[r2SCAN+rVV10] a shorted capacitor of polar (Pca21) Hf0.5Zr0.5O2 (001) between W(110) electrodes, 8 cation planes thick, ordered alloy, bcc W strained to fit the film, abrupt single-domain model, polarization counted from cubic fluorite, with W in place of all the outermost cations and 1 O added for each outermost cation at its top interface, polarized away from the top interface, at the interface that the polarization points toward (remark: not checked against measurements; the film became distorted at an interface): areal density of contacts from the film's O to the electrode's W = 8.8 per nm², shortest length of contacts from the film's O to the electrode's W = 2.01 Å, mean length of contacts from the film's O to the electrode's W = 2.08 Å, areal density of contacts from the film's Zr to the electrode's W = 15.1 per nm², shortest length of contacts from the film's Zr to the electrode's W = 2.84 Å, mean length of contacts from the film's Zr to the electrode's W = 3.27 Å
[r2SCAN+rVV10] W(110)/m-HfO2(001) (P21/c)/W(110) capacitor under short-circuit boundary conditions, 8 cation planes thick, clamped to the polar phase's lattice, twofold axis a along the polar phase's long axis, bcc W strained to fit the film, abrupt single-domain model, at the narrower of its two interfaces (remark: not checked against measurements; the film reconstructed here): areal density of contacts from the film's O to the electrode's W = 11.5 per nm², shortest length of contacts from the film's O to the electrode's W = 2.04 Å, mean length of contacts from the film's O to the electrode's W = 2.16 Å, areal density of contacts from the film's Hf to the electrode's W = 30.6 per nm², shortest length of contacts from the film's Hf to the electrode's W = 2.80 Å, mean length of contacts from the film's Hf to the electrode's W = 3.47 Å